DFT results

crystal; space group; system; functional; remark; result
reaction C2* → 2 C* on Mo(110) precovered with 10.7 O per nm²; -; cell cross-section 1.12 nm^2; harmonic transition-state theory on r²SCAN+rVV10//rev-vdW-DF2; "the same calculation in rev-vdW-DF2 missed its lab check on clean surfaces' barriers; the layer rearranges into a higher form than its reference, and a lower one may exist; the layer has a lower arrangement that the search missed"; "decadic logarithm of the forward rate coefficient in s⁻¹ at 200 °C 4.7; decadic logarithm of the forward rate coefficient in s⁻¹ at 300 °C 6.2; decadic logarithm of the forward rate coefficient in s⁻¹ at 400 °C 7.2"
bixbyite indium oxide; Ia-3; diffusion of interstitial Br, path: the lowest for long-range travel, charge +1; r2SCAN; "a rival form or path lies close; not checked against measurements"; "lowest principal component of the activation elastic dipole tensor, transition state minus the orientation average of the ground state (positive if the crystal expands) -4.8 eV; middle eigenvalue of ΔP = P_saddle − ⟨P_ground state⟩, with ⟨ ⟩ the average over orientations (positive for lattice expansion) -0.9 eV; largest eigenvalue of ΔPij = Pij(saddle) − ⟨Pij(ground state)⟩ averaged over orientations (positive for lattice expansion) 8.1 eV"
addition MoO2Br2(g) + N2H4(g) → MoO(NH2NH)(OH)Br2(g); -; -; r²SCAN-D4//ωB97X-D3(BJ); not checked against measurements; H(TS) − H(separated reactants) at 298 K on the singlet (S = 0) surface 38.7 kJ/mol
wurtzite AlN with Mg on 8.33% of the cation sites and Ti on 8.33% of the cation sites; -; (0001) film at -3% biaxial strain, one quasi-random Al40Mg4Ti4N48 cell; r²SCAN+rVV10; this method missed its lab check; "ε∞ (E ⊥ c) 4.53; electronic dielectric constant along [0001] 4.89"